DFT results

Formula	Space group	System	Functional	Theoretical smallest direct gap [eV]	measured
InGaO3	R-3, no. 148	(0001)-oriented surface, 4.7 Å film	PBE	1.505	bulk InGaO3 (β-Ga2O3 type, C2/m): band gap = 3.3 eV (approximate)